Simulation summary

compound; method; remark; result
cubic SrS (100)/brownmillerite Ba2In2O5 (100); r2SCAN+rVV10 with HSE06 band edges; -; "barrier height for holes going from SrS to Ba2In2O5 -1.78 eV; barrier height for electrons going from Ba2In2O5 to SrS -0.54 eV"
chalcopyrite MgGeP2 (001)/tetragonal AlInP2 (001) [zincblende (100)], fit 2; r2SCAN+rVV10 with HSE06 band edges; not checked against measurements; "barrier height for holes going from MgGeP2 to AlInP2 0.02 eV; barrier height for electrons going from AlInP2 to MgGeP2 -0.08 eV"
tetragonal HfO2 (100)/cubic CuCl (100); r2SCAN+rVV10 with HSE06 band edges; -; "barrier height for holes going from HfO2 to CuCl -3.45 eV; barrier height for electrons going from CuCl to HfO2 0.49 eV"
chalcopyrite CuInTe2 (110)/cubic CdSe (110); r2SCAN+rVV10 with HSE06 band edges; -; barrier height for holes going from CuInTe2 to CdSe 1.03 eV
chalcopyrite CuAlTe2 (001)/chalcopyrite MgGeAs2 (001), fit 2; r2SCAN+rVV10; not checked against measurements; "barrier height for holes going from CuAlTe2 to MgGeAs2 0.70 eV; barrier height for electrons going from MgGeAs2 to CuAlTe2 1.05 eV"
P-42m AgIn5Se8(001) on Pbam PbZrO3(001); r2SCAN+rVV10 with HSE06 band edges; -; "barrier height for holes going from AgIn5Se8 to PbZrO3 -0.52 eV; barrier height for electrons going from PbZrO3 to AgIn5Se8 -2.87 eV"
α-Cr2O3 (01-12)/hexagonal ZnO (10-10); r2SCAN+rVV10 with HSE06 band edges; -; "barrier height for holes going from Cr2O3 to ZnO -0.14 eV; barrier height for electrons going from ZnO to Cr2O3 1.88 eV"
rhombohedral RbDyS2 (0001)/tetragonal Ga2Te5 (100); r2SCAN+rVV10 with HSE06 band edges; 4f levels left out; "barrier height for holes going from RbDyS2 to Ga2Te5 0.95 eV; barrier height for electrons going from Ga2Te5 to RbDyS2 2.60 eV"
rhombohedral InSe (0001)/rhombohedral Al2O3 (0001); r2SCAN+rVV10 with HSE06 band edges; -; "barrier height for holes going from InSe to Al2O3 1.60 eV; barrier height for electrons going from Al2O3 to InSe -5.47 eV"
monoclinic HfSe3 (001)/monoclinic YNbO4 (010); r2SCAN+rVV10 with HSE06 band edges; -; "barrier height for holes going from HfSe3 to YNbO4 2.52 eV; barrier height for electrons going from YNbO4 to HfSe3 -1.83 eV"
P63mc CdSe(10-10) on Fdd2 Ag2O3(110); r2SCAN+rVV10 with HSE06 band edges; -; "barrier height for holes going from CdSe to Ag2O3 0.88 eV; barrier height for electrons going from Ag2O3 to CdSe 0.64 eV"
F-43m BeS(110) on P42/mnm GeO2(100); r2SCAN+rVV10 with HSE06 band edges; -; "barrier height for holes going from BeS to GeO2 2.32 eV; barrier height for electrons going from GeO2 to BeS 2.65 eV"
orthorhombic MoO3 (100)/TiO2 (112) (I41/amd); r2SCAN+rVV10 with HSE06 band edges; -; "barrier height for holes going from MoO3 to TiO2 -1.78 eV; barrier height for electrons going from TiO2 to MoO3 -2.17 eV"
Pnma MoO3(100) on P-4m2 Ga2AsP(100) [zincblende (110)]; r2SCAN+rVV10 with HSE06 band edges; -; "barrier height for holes going from MoO3 to Ga2AsP -2.97 eV; barrier height for electrons going from Ga2AsP to MoO3 -1.53 eV"
monoclinic PbTi3O7 (001)/hexagonal Al5C3N (0001); r2SCAN+rVV10 with HSE06 band edges; -; "barrier height for holes going from PbTi3O7 to Al5C3N -1.54 eV; barrier height for electrons going from Al5C3N to PbTi3O7 -0.55 eV"
R3m RbIO3(11-20) on P-3m1 ZrS2(0001); r2SCAN+rVV10 with HSE06 band edges; -; "barrier height for holes going from RbIO3 to ZrS2 0.25 eV; barrier height for electrons going from ZrS2 to RbIO3 2.17 eV"
cubic Lu2O3 (110)/sulvanite-type Cu3TaTe4 (110); r2SCAN+rVV10 with HSE06 band edges; -; "barrier height for holes going from Lu2O3 to Cu3TaTe4 -2.12 eV; barrier height for electrons going from Cu3TaTe4 to Lu2O3 1.97 eV"
P43212 ZnP2(001) on I-42m Zr3GeO8(001); r2SCAN+rVV10 with HSE06 band edges; -; "barrier height for holes going from ZnP2 to Zr3GeO8 3.30 eV; barrier height for electrons going from Zr3GeO8 to ZnP2 -0.29 eV"
orthorhombic InS (010)/chalcopyrite-type CuPN2 (100); r2SCAN+rVV10 with HSE06 band edges; -; "barrier height for holes going from InS to CuPN2 0.54 eV; barrier height for electrons going from CuPN2 to InS -0.86 eV"
tetragonal AlInP2 (112) [zincblende (110)]/cubic MgAl2O4 (110); r2SCAN+rVV10 with HSE06 band edges; -; "barrier height for holes going from AlInP2 to MgAl2O4 3.30 eV; barrier height for electrons going from MgAl2O4 to AlInP2 -1.78 eV"
tetragonal CdSnAs2 (100)/cubic CdS (100), fit 2; HSE06; not checked against measurements; "barrier height for holes going from CdSnAs2 to CdS 1.13 eV; barrier height for electrons going from CdS to CdSnAs2 -0.79 eV"
pyroxene-type BiGaO3 (001)/anti-PbCl2-type Cs2S (100); r2SCAN+rVV10 with HSE06 band edges; -; "barrier height for holes going from BiGaO3 to Cs2S -0.97 eV; barrier height for electrons going from Cs2S to BiGaO3 -1.25 eV"
tetragonal InGaAs2 (112) [zincblende (110)]/tetragonal CuGaTe2 (110), fit 2; r2SCAN+rVV10 with dielectric-dependent hybrid r2SCAN band edges; not checked against measurements; "barrier height for holes going from InGaAs2 to CuGaTe2 -0.27 eV; barrier height for electrons going from CuGaTe2 to InGaAs2 -0.81 eV"
Pnma SrHfO3(001) on Pnma Na2S5(110); r2SCAN+rVV10 with HSE06 band edges; -; "barrier height for holes going from SrHfO3 to Na2S5 -1.47 eV; barrier height for electrons going from Na2S5 to SrHfO3 1.49 eV"